Simulation summary

Q: What does DFT (PBEsol) give for Zr5Sn3 (P63/mcm, #193)?
A: The modulus of rigidity is 59 GPa and the Young's modulus (Y) is 151 GPa.

Q: What does r2SCAN meta-GGA give for Hf2GeSi3 (C2221)?
A: The calculated E_gap is 0.00 eV.

Task: estimate the HSE06+D3 result for PtSbP (Pbca).
Answer: calculated E_gap 0.94 eV

Q: What does r2SCAN meta-GGA give for Lu2Co2Zn (Cmmm, #65)?
A: The modulus of rigidity is 34 GPa and the Young's modulus (Y) is 89 GPa.